First-principles data

formula	space group	theory	remark	formation energy per atom [eV/atom]
tetragonal HoBi₂O₄I	#123	mBEEF	doubtful: it includes the strain energy of another functional's geometry	-2.03
rhombohedral Al₃SbO₇	#160	r2SCAN	-	-2.58
GaAl4N2Sb3	R3m	mBEEF	doubtful: it includes the strain energy of another functional's geometry	-0.04
CaHgGe	P4/nmm	r2SCAN	-	-0.42